Simulation summary

crystal & symmetry & system & functional & remark & result \\
\hline
monoclinic In$_2$GaAl$_2$As$_5$ & Cm, #8 & - & r2SCAN & - & calculated largest energy gap near the Fermi level 0.621 eV; calculated highest occupied to lowest unoccupied eigenvalue gap 0.621 eV \\
tetragonal TaSiAs & P4/nmm, #129 & V$_{\mathrm{Si}}$[0], 24-site supercell, all Δμ = 0 relative to the elemental phases & LDA & doubtful: it includes the strain energy of another functional's geometry & formation energy E$_f$ 2.47 eV \\
triclinic In$_2$GaSe$_3$ & P1, #1 & two-dimensional structure, 2 layers thick & r²SCAN+D3(BJ) & - & nearest-neighbor distance averaged over all atoms 2.512 Å; height difference Δz between the highest and lowest atoms 13.47 Å; average interlayer distance d 8.329 Å \\
cubic VCoSi & F$\bar{4}$3m, #216 & - & PBE & - & cell parameter a 5.419 Å \\
orthorhombic Ti$_4$CN & Cmmm, #65 & - & PBE & - & heat of formation -1.02 eV/atom \\
tetragonal PtPd$_2$ & I4/mmm, #139 & - & PBEsol & - & electronic density of states near the Fermi level (within about 0.2 eV) 2.117 states/eV per atom \\
trigonal Pb$_3$SeTe$_2$(10$\bar{1}$0) slab & P$\bar{3}$m1, #164 & 7.9 Å thick layer & LDA & - & ionisation energy 4.94 eV \\
monoclinic CoNiGeSi(0 1 0) slab & P2$_1$/m, #11 & 6.5 Å thick layer & PBEsol & - & specific surface energy 2.09 J m-2 \\
NbWSe4 & P-6m2 & neutral W-on-Nb antisite, 24-atom cell & rev-vdW-DF2 & - & mean outward displacement of first-shell atoms from the defect site -0.040 Å; max. displacement of host atoms 0.081 Å \\
monoclinic Bi$_4$AsTe$_4$Br & C2/m, #12 & - & PET-OMat-S+D3(BJ) (machine-learned potential) & - & G$_{VRH}$ 17.71 GPa; Young's modulus (Voigt–Reuss–Hill average) 46.45 GPa \\
cubic AlB$_3$P$_4$ & P$\bar{4}$3m, #215 & - & LDA & doubtful & ε(0) 10.3 \\
trigonal Sn$_4$S$_4$Te$_3$Se & P3m1, #156 & - & PET-MAD-S 1.6+D3(BJ) (machine-learned potential) & without LO-TO splitting & highest Γ-point phonon frequency 304 cm^-1 \\